Simulation summary

[DFT (LDA)] CsGaH₄ (Pnma), neutral interstitial cesium, 48-site supercell (remark: doubtful): net spin moment of the cell = 0.100 μB, largest spin moment on one atom = 0.002 μB
[DFT-PBEsol] K₂S₄SrZn₂ (C2/m), neutral potassium-site vacancy, 27-site supercell (remark: doubtful): net spin moment of the cell = 0.329 μB, largest spin moment on one atom = 0.037 μB
[DFT-PBEsol] AmCO₅Rb (P6₃/mmc), neutral carbon-site vacancy, 48-site supercell: net spin moment of the cell = 20 μB, largest spin moment on one atom = 3.170 μB
[BEEF-vdW] Cd₂SSe₃Zn₂ (Amm2), neutral zinc-site vacancy (next to 4 Se), 32-site supercell (remark: doubtful: the moment doesn't fit the electron count, so bands are partly filled on this k-mesh): net spin moment of the cell = 1.091 μB, largest spin moment on one atom = 0.169 μB
[DFT (r2SCAN)] AlLiO₄Zn₂ (I-42m), neutral lithium-on-aluminum antisite, 40-site supercell: net spin moment of the cell = 2 μB, largest spin moment on one atom = 0.268 μB
[r2SCAN+rVV10] AlN (F-43m), molybdenum atom occupying an aluminum lattice site, 1/16 substitution: net spin moment of the cell = 2.999 μB, largest spin moment on one atom = 1.495 μB
[DFT-PBEsol] IrO₆Sr₄ (R-3c), manganese atom occupying an iridium lattice site, 1/4 substitution: net spin moment of the cell = 6 μB, largest spin moment on one atom = 2.513 μB
[DFT-PBEsol] CuO₄Se (P-1), fluorine atom occupying an oxygen lattice site (site 2 of 4), 1/24 substitution (remark: doubtful: two programs disagree under PBEsol): net spin moment of the cell = 5 μB